Formula & Case & Theory & Remark & Rh–Cl bond distance in the adsorbate [angstrom] \\
\hline
RhCl(CO)$_2$ adsorbed on (110)-oriented, Al/Rh-terminated RhAl after prior adsorption of 5.9 CH$_3$ per nm² & slab cell with a surface area of 1.01 nm² & rev-vdW-DF2 & it may split as it lands & 2.42 \\